DFT results

Sr2ZnGe2OS6 in P-421m, N substituting for S (next to 1 Ge), 1 in 12 / PBEsol+D3(BJ) / net spin magnetic moment per cell 1 μB / largest local spin magnetic moment μ_spin 0.775 μB
VMgO3 in Cmcm, orthorhombic, manganese replacing magnesium, substitution level 1/6 / v2-sregTM / calculated widest band gap in the vicinity of the Fermi level 1.638 eV / calculated energy gap between occupied and unoccupied states 1.638 eV
BaLaCuO4 in I4mm, Zn substituting for Cu, 1 in 5 / r2SCAN+SOC / energy of substitution -1.19 eV
ordered In0.5Al0.5S in C2, monoclinic, (100) surface, slab thickness = 15.0 Å / optB88-vdW / electron affinity 3.48 eV